Calculated properties

alpha-gallium nitride, In–vacancy complex (InGa–VGa), charge -1, spin 1, about Cs symmetry, nucleus: Ga with 4 N at 1.92 to 1.95 Å, 1.92 Å from the atom with the most spin, mean of 2 alike / HSE06 (remark: the isotropic part lacks core polarization) / smallest-magnitude principal value of the ⁶⁹Ga hyperfine tensor -50.2 MHz / gallium-69 hyperfine parameter along the principal axis of second-strongest coupling -51.5 MHz / ⁶⁹Ga A-tensor eigenvalue of largest magnitude -51.9 MHz